{"formula": "triclinic Ge4SeS3", "sg": "P-1", "case": "Ir dopant on a Ge site (Ir(Ge)), an ordered alloy, on the 2i site with 2 S + 1 Se neighbours at a mean 2.48 Å", "xc": "DD-RSH-CAM", "remark": "spin-orbit coupling matters here, and is left out; less sure for a partly filled d or f shell; a charge may not be stable", "transition level above valence band (+1/0) [eV]": 0.70, "transition level below conduction band (+1/0) [eV]": 0.87, "transition level above valence band (0/-1) [eV]": 0.81, "transition level below conduction band (0/-1) [eV]": 0.76, "transition level above valence band (-1/-2) [eV]": 1.23, "transition level below conduction band (-1/-2) [eV]": 0.34}
{"formula": "γ-InSe (R3m) with Sn on 2% of the In sites (3.4×10²⁰ cm⁻³)", "case": "bulk layered crystal, periodic array of neutral dopants, site beside 3 Se and 1 In (in its layer's upper half, along z), at the undoped r2SCAN+rVV10 lattice, site symmetry m, no spin-orbit coupling", "xc": "TASK on r2SCAN+rVV10 geometries", "remark": "not checked against measurements; another form is close in energy, and other methods may prefer it", "share of the conduction band edge on Sn [%]": 5.4, "spin splitting of the conduction band edge (minority minus majority) [eV]": -0.210}
{"formula": "dangling bond on oxygen bridging two hafnium atoms, with hydrogen introduced, near the interface of an amorphous HfO2 film on a single layer of MoS2", "case": "1.2 Å into the amorphous HfO2 from interface 1", "xc": "HISS", "remark": "one site in one model; a lower structure may be missing; not checked against measurements", "binding energy (positive if bound) relative to a free H atom (charge 0 before and after) [eV]": 5.31, "binding energy (positive if bound) relative to a free H atom (Fermi level at the VBM of monolayer MoS2) [eV]": 4.71, "binding energy (positive if bound) relative to a free H atom (Fermi level at mid-gap of monolayer MoS2) [eV]": 4.43, "binding energy (positive if bound) relative to a free H atom (Fermi level at the CBM of monolayer MoS2) [eV]": 3.36}
{"formula": "a shorted capacitor of polar (Pca21) HfO2 (111) between Ru(0001) electrodes", "case": "6 cation planes thick, hcp Ru strained to fit the film, abrupt single-domain model, polarization counted from cubic fluorite, with 1/2 O removed for each outermost cation at its top interface, polarized away from the top interface", "xc": "r2SCAN+rVV10", "remark": "not checked against measurements", "shift of the top interface's electron barrier from the stoichiometric interface's [eV]": -0.18}
{"formula": "CH2CH2OH on Cp-precovered Rh(111) (1.9 Cp/nm²)", "case": "1.57 nm² cell", "xc": "rev-vdW-DF2", "shortest bond from adsorbate C to surface Rh [Å]": 2.09, "shortest bond from adsorbate O to surface Rh [Å]": 2.29, "longest C-H bond length within the adsorbate [Å]": 1.11, "C-C bond length within the adsorbate [Å]": 1.51, "C-O bond length within the adsorbate [Å]": 1.46, "O-H bond length within the adsorbate [Å]": 0.98}
{"formula": "2H-WSe2 (P63/mmc) with Sb on 1% of the Se sites (3.2×10²⁰ cm⁻³)", "case": "bulk layered crystal, periodic array of neutral dopants, at the undoped r2SCAN+rVV10 lattice, no spin-orbit coupling", "xc": "LAK on r2SCAN+rVV10 geometries", "remark": "not checked against measurements", "number of free holes per dopant": 1}
{"formula": "vitreous CaMgSi2O6", "case": "one Ar atom, at one cell's bottleneck, in a ring of 2 Ca, 3 Si and 5 O atoms, centred 1.09 Å from the nearest atom of the undisturbed glass, closest contact Ar to O 2.67 Å, at the transition state", "xc": "r2SCAN+rVV10", "remark": "a learned potential made the glass; bonds of the glass change; a lower path may be missing", "Bader charge of Ar [e]": -0.03, "largest displacement of an atom of the glass [Å]": 1.79, "strain energy of the glass [eV]": 2.75, "strain energy that stays once the gas is removed [eV]": 0.58}
{"formula": "α-cristobalite SiO2(101) with 4.9 Q3 silanols (single Si-OH) per nm²", "case": "reaction O-SiHMe(OEt)* + O3 → O-SiMe(OEt)(OOOH)* (oxidant's insertion; following O-H* + SiHMe(OEt)2 → O-SiHMe(OEt)* + EtOH; the grafted Si is bonded to one O of the surface), 1.63 nm² cell", "xc": "transition-state theory on ωB97M-V//r2SCAN+rVV10", "remark": "not checked against measurements; one determinant describes ozone poorly", "log10 of the rate of crossing the barrier in s⁻¹ (from the gas at 1 Torr, per free site, 100 °C)": -3.9, "log10 of the rate of crossing the barrier in s⁻¹ (from the gas at 1 Torr, per free site, 200 °C)": -2.7, "log10 of the rate of crossing the barrier in s⁻¹ (from the gas at 1 Torr, per free site, 300 °C)": -1.9, "log10 of the rate of crossing the barrier in s⁻¹ (from the gas at 1 Torr, per free site, 400 °C)": -1.3, "log10 of the rate constant of crossing the barrier in s⁻¹ (from the adsorbed state, 100 °C)": 3.2, "log10 of the rate constant of crossing the barrier in s⁻¹ (from the adsorbed state, 200 °C)": 5.0}
{"formula": "bare Cu(111) slab", "case": "intact adsorbed CF2, coverage 1.14 per nm²", "xc": "r2SCAN on r2SCAN+rVV10 geometries", "work function with the adsorbate [eV]": 5.00}
{"formula": "the reaction N2H4* → 2 NH2* on Mo(321) precovered with 6.3 Br per nm²", "case": "1.11 nm² cell", "xc": "optB88-vdW//rev-vdW-DF2", "remark": "the same calculation in rev-vdW-DF2 missed its lab check on clean surfaces' barriers; any barrier to entering the layer is left out", "energy of the transition state relative to the gas-phase reactant [eV]": -1.02}
{"formula": "zinc-blende SiGe", "sg": "F-43m", "case": "Ga on Si's site next to a vacancy of Si, an ordered alloy, charge 0, spin 1/2, about C1 symmetry, nucleus: Si with 4 Ge at 2.38 to 2.40 Å, 2.4 Å from the atom with the most spin", "xc": "PBEsol on HSE06 geometries", "net spin on the atom (in its Voronoi cell) [electrons]": 0.033}
{"formula": "low-density amorphous InGaZnO4 (4.75 g/cm³)", "case": "O atom (bonded to 2 In and 1 Zn; 3.56 Å from the defect) at an O vacancy (charge +2; the missing O was bonded to 2 In and 1 Ga; nearest metals Ga at 2.1 Å, In at 2.3 Å, In at 3.2 Å, In at 3.2 Å and Zn at 4.0 Å)", "xc": "LAK on r2SCAN geometries", "remark": "such values missed their lab check; a learned potential made the glass; includes a lasting rearrangement of the glass", "quadrupole coupling C_Q of ¹⁷O [MHz]": 3.31}